Calculated properties

Task: estimate the DFT (PBEsol) result for MgHg2S3 [P3m1].
Answer: enthalpy of formation -0.60 eV atom⁻¹

Q: What does PET-OMat-S (machine-learned potential) give for Y2Ni2Cu [Immm] (remark: without LO-TO splitting)?
A: The highest optical phonon frequency at Γ is 204 1/cm.

Task: estimate the DFT (PBEsol) result for zinc-blende ZnSe [F-43m] (uniaxial [110] strain of +4.5%, laterally clamped).
Answer: E_strain 12.95 meV per atom and uniaxial stress σ (positive in tension) 4.529 GPa

Task: estimate the HSE12 result for CdSe [P4_2/mnm] ([110]–[001] shear strain: +1.2%).
Answer: calculated minimum direct band gap 1.949 eV, E_strain 0.175 meV per atom and σ_shear 0.154 GPa
In the lab, unstrained CdSe (P63mc) shows a band gap of 1.7 eV (bulk).